Computed values

Formula & Functional & Remark & Result \\
\hline
VH$_{2}$/GaN(000$\bar{1}$) Schottky junction & r2SCAN with HSE06 band edges & this method failed its lab check & Schottky barrier height for electrons 0.20 eV; Schottky barrier height for holes 2.96 eV \\
MgSiAs$_{2}$(110) on top of ZnSnP$_{2}$(110) & HSE06 & this method missed its lab check & valence band offset (MgSiAs$_{2}$ relative to ZnSnP$_{2}$) -0.23 eV; conduction band offset (MgSiAs$_{2}$ relative to ZnSnP$_{2}$) -0.20 eV \\
YNbO$_{4}$(22$\bar{1}$) on top of Cu$_{2}$CdSiS$_{4}$(010) & r2SCAN+rVV10 with HSE06 band edges & - & valence band offset (YNbO$_{4}$ relative to Cu$_{2}$CdSiS$_{4}$) -2.43 eV; conduction band offset (YNbO$_{4}$ relative to Cu$_{2}$CdSiS$_{4}$) 0.39 eV \\
Al0.75In0.25P/Ga0.5625Al0.4375As interface (substrate: Ga0.5625Al0.4375As(001)) & HSE06 + SOC & - & conduction band offset (Ga0.5625Al0.4375As relative to Al0.75In0.25P) 0.447 eV; valence band offset (Al0.75In0.25P relative to Ga0.5625Al0.4375As) -0.574 eV; calculated E$_{g}$(Al0.75In0.25P) 2.038 eV; calculated E$_{g}$(Ga0.5625Al0.4375As) 1.910 eV \\
a-InLaO$_{3}$/GaN heterojunction & r2SCAN with hybrid band edges & a learned potential made the glass & valence band offset (GaN relative to InLaO$_{3}$) 0.825 eV \\
I-42d CuAlSe2(110) on Pnma NdScO3(100) & r2SCAN+rVV10 with HSE06 band edges & 4f levels left out & valence band offset (CuAlSe$_{2}$ relative to NdScO$_{3}$) 2.46 eV; conduction band offset (CuAlSe$_{2}$ relative to NdScO$_{3}$) -1.35 eV \\
C2/m Al2O3(100) on Im-3m Fe(100) & r2SCAN+rVV10 & this method missed its lab check & clamped-ion relative permittivity of the film in the thickness direction 3.02 \\
NaMgF$_{3}$(101) on top of Lu$_{2}$O$_{3}$(100) & r2SCAN+rVV10 with HSE06 band edges & - & valence band offset (NaMgF$_{3}$ relative to Lu$_{2}$O$_{3}$) -3.88 eV; conduction band offset (NaMgF$_{3}$ relative to Lu$_{2}$O$_{3}$) 0.01 eV \\
P42/mnm GeO2(101) on R-3 ZnTiO3(0001) & r2SCAN+rVV10 & - & interface separation energy 0.77 J/m²; shortest interfacial contact distance 2.08 angstrom; interfacial dipole shift -0.63 eV \\
MgSe(100) with an In$_{4}$Se$_{3}$(010) overlayer & r2SCAN+rVV10 & - & interface separation energy 0.25 J/m²; shortest interfacial contact distance 2.77 angstrom; interfacial dipole shift 0.20 eV \\
Ir$_{2}$Si/Ge(001) Schottky junction & r2SCAN & - & specific interface energy γ$_{i}$ 0.58 J/m² \\
Ru2Si on Si(111), with segregated Sc & r2SCAN & - & specific interface energy γ$_{i}$ -0.45 J/m² \\
TaSi2 on Si(001), with segregated Pt & r2SCAN with HSE06 band edges & this method failed its lab check & Schottky barrier height for electrons 0.60 eV; Schottky barrier height for holes 0.52 eV \\
F-43m CuBr(100) on I-42d ZnGeAs2(100), fit 2 & r2SCAN+rVV10 & - & shortest interfacial contact distance 2.28 angstrom \\
Ge(110) on top of CuGaSe$_{2}$(110) & HSE06 & this method missed its lab check & conduction band offset (Ge relative to CuGaSe$_{2}$) 0.22 eV \\
HfNI/WTeS bilayer & r2SCAN+rVV10 with HSE06 band edges & this method failed a lab check: barrier for holes & valence band offset (WTeS relative to HfNI) -0.783 eV \\